First-principles data

According to r2SCAN+rVV10, CF$_2$ on hydroxylated wurtzite-phase ZnO(0001) carrying 5.6 μ-OH groups per nm² (coverage 0.92 per nm², intact) (remark: not checked against measurements; the slab has an unscreened polarization field; at best metastable, as a reacted form is lower in r2SCAN+rVV10; a bond of the surface opens) has an E$_{ads}$ (negative for stable adsorption) of -2.55 eV.
At the transition-state theory on optB88-vdW//r2SCAN+rVV10 level, the reaction [C2H3O2]* + Ta(NMe2)5 → NMe2* + [C2H3O2]Ta(NMe2)4 (Ta(NMe2)5 = pentakis(dimethylamido)tantalum) at a full inhibitor layer of acetic acid (bound by AcOH + OH* → C2H3O2* + H2O; 0.7 per nm²) on amorphous SiO$_2$ with a methylated surface, used as a model of SiOCH, having 2.8 Si-CH$_3$ and 1.4 OH per square nanometer (1.45 nm² cell, gas at 10 Pa) (remark: not checked against measurements; one patch of a glass that a learned potential made; the slab may have a lower form; with estimated vibrations) shows a log₁₀ of the net reaction rate per surface site (s⁻¹) at 150 °C, side reactions ignored of -16.3, a log₁₀ of the net reaction rate per surface site (s⁻¹) at 250 °C, side reactions ignored of -13.6 and a log₁₀ of the net reaction rate per surface site (s⁻¹) at 350 °C, side reactions ignored of -11.7.
According to optB88-vdW//rev-vdW-DF2, the reaction CH3C(CH3)N* → CH3C(CH2)N* + H* on Co(0001) (remark: not checked against measurements) has a ΔE$_{rxn}$ (species adsorbed separately) of 0.08 eV.
At the optB88-vdW//rev-vdW-DF2 level, the Cu(P(CH$_3$)$_3$) adspecies on (111)-oriented Cu (remark: the same calculation in rev-vdW-DF2 missed its lab check) shows a formation energy taking Cu(s), CH$_4$(g), PH$_3$(g) and H$_2$(g) as the reference states of 0.43 eV.
At the ωB97M-V//ωB97X-D3(BJ) level, the gas-phase dissociation TaEtCl3⁻ → TaCl3⁻ + C2H5 (remark: not checked against measurements; a ground state's spin is unsure) shows a ΔE of dissociation at 0 K of 2.82 eV.
According to r2SCAN, interstitial Co in wurtzite GaN [P63mc] (net spin 3 μB at charge +2 and 2 μB at charge +1) (remark: such barriers missed their lab check, and real ones can be far lower) has a classical thermal barrier for electron capture from the 1D configuration-coordinate model, starting charge state +2 of 0.96 eV, a Marcus barrier for electron capture in charge state +2 of 0.86 eV, a classical barrier for hole capture at charge state +1 (configuration-coordinate diagram) of 0.00 eV and a ΔE$_b$ for h⁺ capture (Marcus), initial charge state +1 of 0.00 eV.
According to r2SCAN+rVV10//rev-vdW-DF2, CF$_4$/Rh(111) (remark: the same calculation in rev-vdW-DF2 missed its lab check on binding energies; the slab's lower magnetic state isn't used) has an adsorption free energy in the harmonic approximation at 200 °C and 10 Pa of 0.80 eV, an adsorption free energy in the harmonic approximation at 300 °C and 10 Pa of 1.00 eV and an adsorption free energy in the harmonic approximation at 400 °C and 10 Pa of 1.20 eV.
According to CCSD(T)//ωB97X-D3(BJ), gaseous AlCl(OH) (name: chloro(hydroxo)aluminium) (remark: not checked against measurements) has an ionisation energy (vertical) of 8.49 eV, a first adiabatic ionization energy of 7.55 eV, an EA_vert of 1.51 eV, an adiabatic electron affinity (AEA) of 1.97 eV and a vertical detachment energy of the anion of 2.55 eV.
At the r2SCAN+rVV10 level, a 2-atom Co cluster on bare monoclinic HfO2(-111) (lowest form found, unreacted with the surface) (remark: this method missed its lab check; the reference is hcp Co, though this method puts fcc lower) shows an excess energy per atom relative to the bulk metal of 2.15 eV.
According to LAK on r2SCAN geometries, c-Ge (Fd-3m) containing 1.4×10²¹ P atoms per cm³ on lattice sites (3.12 at.%) (periodic array of neutral dopants, at the undoped r2SCAN lattice, no spin-orbit coupling, conduction band edge taken at L) (remark: the same calculation in HSE06 missed its lab check; the Fermi level is uncertain; the sampled k-points may miss some valleys) has a Fermi level relative to the valence band maximum of 1.196 eV and an optical band gap widening of 0.442 eV.
According to DD-RSH-CAM, a Ge atom occupying an Al lattice site (Ge$_{Al}$) in wurtzite aluminium nitride (remark: this method missed its lab check) has a highest stable charge state of 1 e and a lower end of the stable charge-state range of -1 e.
According to r2SCAN, the Ta-terminated rock-salt TaN(111) / bcc Mo(110) junction (listed from the bottom up, matched at 5:6 surface cells, strained by up to 0.7%, each crystal's close-packed rows turned from the last one's by 19°) (remark: this method missed its lab check; an idealized interface) has a work of adhesion between TaN (bottom) and Mo (top) of 5.21 J/m2.
At the LAK on r2SCAN geometries level, an In atom (neighbours O at 2.12, 2.19, 2.20, 2.28, 2.30 and 2.31 Å; nearest metal Ga at 3.13 Å; 3.01 Å from the defect) at interstitial H (charge 0; as H on metal; nearest metals In at 2.2 Å, In at 2.6 Å, Ga at 2.6 Å, In at 2.7 Å and In at 3.0 Å) in amorphous multicomponent oxide with In, Ga and Zn cations in a mole ratio of 4:1:1 (remark: a learned potential made the glass; the structure isn't a minimum in HSE06; this form is never the stable one in HSE06) shows a N$_s$↑ − N$_s$↓ in the atom's PAW sphere of -0.001 electrons, a p spin population ρ$_p$ inside the atom's PAW sphere of -0.001 electrons and a local d spin magnetization in the PAW sphere of 0.000 electrons.
According to r2SCAN on r2SCAN+rVV10 geometries, reacted SiH3(NEt2) (split into C4H10NSi (on Ru) and 3 × H (on Ru)) on bare Ru(0001) (coverage 0.99 per nm²) (remark: other products may be lower) has a work function with the adsorbate present of 4.03 eV.
According to transition-state theory on optB88-vdW//r2SCAN+rVV10, the reaction AcOH → C2H3O2* + H* (by C-H scission; AcOH = acetic acid) on clean Pt(111) (1.07 nm² cell, gas at 10 Pa) (remark: r2SCAN+rVV10 missed its lab check on sticking probabilities; assumes that the H is carried off; its electronic state is in doubt; with estimated vibrations) has a log₁₀ of the net reaction rate per surface site (s⁻¹) at 150 °C, side reactions ignored of -4.4, a log₁₀ of the net reaction rate per surface site (s⁻¹) at 250 °C, side reactions ignored of -3.5, a log₁₀ of the net reaction rate per surface site (s⁻¹) at 350 °C, side reactions ignored of -2.9 and a log₁₀ of the net reaction rate per surface site (s⁻¹) at 450 °C, side reactions ignored of -2.4.
At the transition-state theory on rev-vdW-DF2//r2SCAN+rVV10 level, the reaction Mo(PhEt)2 → C16H19Mo* + H* (by C-H scission, on the surface's metal atoms; Mo(PhEt)2 = bis(ethylbenzene)molybdenum) at a full inhibitor layer of pyridine (bound by pyridine → C5H4N* + ½ H2; 4.5 per nm²) on bare TiN(100) slab (1.78 nm² cell, gas at 10 Pa) (remark: not checked against measurements; a structure isn't fully relaxed; its electronic state is in doubt; other bonds change too; the inhibitors move aside, over an unknown barrier; with estimated vibrations) shows a base-10 logarithm of the reactive sticking coefficient, 250 °C of -25.0.
According to HSE06//r2SCAN+rVV10, the removal of one surface atom as NH3(g) on β-Si3N4(0001) with 6.0 F and 6.0 NH per nm², after adsorbing 1.3 HF per nm² (1.50 nm² cell) (remark: not checked against measurements; a rebuilt layer, which a real surface needn't reach; an upper bound) has an energy of removal at the most favourable site found, using surface ligands where any are needed of 1.01 eV.
At the HSE06-D3(BJ)//r2SCAN+rVV10 level, the reaction O-[C5H13O2Si]* + Hf(NMe2)4 → O-Hf(NMe2)3* + [C5H13O2Si]NMe2 (Hf(NMe2)4 = tetrakis(dimethylamido)hafnium) at a full inhibitor layer of trimethoxy(propyl)silane (bound by Si(nPr)(OMe)3 + H* → SiC5H13O2* + CH4O; 2.0 per nm²) on OH-terminated amorphous TiO$_2$ (4.1 OH nm⁻²) (1.46 nm² cell) (remark: not checked against measurements; one patch of a glass that a learned potential made; the separated products may be too high) shows a ΔE$_{rxn}$ (separated reactants → separated products) of -0.40 eV.
At the RPBE level, the Ir adatom on fcc Ir(311) (in a larger cell of 165 sites, ideal cut) (remark: not checked against measurements) shows a formation energy relative to the bulk of 0.36 eV.
According to PBEsol, antipolar orthorhombic Hf$_{0.5}$Zr$_{0.5}$O$_2$ (space group Pbca) in which yttrium and germanium substitute for 12.5% and 6.25% of the cations, respectively, and 3.12% of the oxygen sites are left empty to compensate (stress-free, one quasi-random Hf13Zr13Y4Ge2O62 cell) (remark: not checked against measurements) has a shortest pseudocubic lattice parameter of 5.039 Å, an intermediate pseudo-cubic cell parameter of 5.101 Å and a longest cell edge in the pseudocubic setting of 5.232 Å.
At the r2SCAN + T-matrix level, a Zr atom occupying an Al lattice site (Zr$_{Al}$) in corundum (aluminum(III) oxide) (charge +1) (remark: not checked against measurements; the defect's scattering is probably a little low; a weak resonance can come from the cell's size) shows a ν$_{res}$ for phonon scattering of 4.1 THz.
At the ωB97M-V//r2SCAN+rVV10 level, the reaction Sc* + 3 F* + Zn(C2H5)2(g) → Sc vacancy + ScF2(C2H5)(g) + ZnF(C2H5)(g) at a top Sc atom (originally bonded to 5 F) on fivefold-coordinated site on ScF$_3$(100) (1.62 nm² cell) (remark: r2SCAN+rVV10 missed its lab check on which materials etch; the vacancy's form may be peculiar to r2SCAN+rVV10) shows an overall reaction energy per atom removed of 6.75 eV.
At the G₀W₀@r2SCAN + r2SCAN relaxation energies level, a Ru atom occupying a Pb lattice site (Ru$_{Pb}$) in tetragonal lead(II) titanate [P4mm] (remark: less sure for a partly filled d or f shell; a charge may not be stable; the host's gap is unsure; not converged with the cell's size; not checked against measurements) shows a (1−/2−) level relative to the valence band maximum of 2.23 eV.
At the PBE0-D3(BJ)//ωB97X-D3(BJ) level, the gas-phase dissociative ionization e⁻ + HtBu-amd → (CH3)2CNC(CH3)NHC(CH3)3 + CH3⁺ + 2 e⁻ (parent molecule: N,N'-di-tert-butylacetamidine) shows a thermochemical reaction threshold ΔE(0 K) of 12.91 eV.